DFT results

| Crystal | Space group | Theory | Density of states within about 0.2 eV of the Fermi level [states/eV per atom] | Shear modulus (Hill average) [GPa] | Young's modulus (Hill average) [GPa] | Elastic constant C11 [GPa] | Elastic constant C12 [GPa] | Elastic constant C13 [GPa] |
|---|---|---|---|---|---|---|---|---|
| rutile tungsten(IV) oxide | #136 | PBEsol | 0.241 | 158.2 | 406.3 | 457.4 | 347.5 | 168.8 |